DFT results

ωB97X-D3(BJ) gives gaseous PH2(OtBu) (name: (tert-butoxy)phosphine) a P Hirshfeld charge of 0.13 e, a Hirshfeld atomic charge of each terminal H bound to the P centre of -0.02 e and an OtBu Hirshfeld charge of -0.08 e.